First-principles data

BaPb₃ (space group R3̄m), +2.25% uniaxial strain along [0001]; PET-MAD-S 1.6 (machine-learned potential); average volume per atom: 35 Å^3/atom
ZrSiS₄ (space group I4₁/amd); MS-B86bl; average volume per atom: 22 Å^3/atom